First-principles data

## orthorhombic MoTa5Te4 [Cmmm]
r2SCAN+rVV10 results
rigidity modulus: 35 GPa
Young's modulus E: 89 GPa